Computed values

Compound	Space group	Case	Theory	Remark	Result
MgCdSSe	P3m1	at 2 GPa	PET-OMat-S (machine-learned potential)	without LO-TO splitting	highest phonon wavenumber at q = 0 (without LO–TO splitting) 315 cm^-1
InAlTe3	P21/m	-	LAK	-	computed minimum vertical band gap 1.031 eV